Computed values

Within HSE06, a near-interface V_O–S defect in the o-Hf<sub>0.5</sub>Zr<sub>0.5</sub>O<sub>2</sub>(100)/a-SiO<sub>2</sub> stack (0.3 Å into the orthorhombic Hf0.5Zr0.5O2 from interface 1) (remark: one site in one model; the defect moves or rebonds away from this site; includes a wider rearrangement of the stack; its depth differs with its charge; this method missed its lab check) is found to have a (+4/+2) charge transition level above the VBM of orthorhombic Hf<sub>0.5</sub>Zr<sub>0.5</sub>O<sub>2</sub> of 2.45 eV.